Calculated properties

[r²SCAN] am-InGaZnO4, Ga atom (bonded to 4 O at 1.82 to 1.88 Å) (the higher in coupling of 2 such), sample 1, generated by quenching, no defect introduced (remark: such values missed their lab check; a learned potential made the glass): C_Q(⁷¹Ga) = 14.3 MHz, electric field gradient asymmetry parameter = 0.67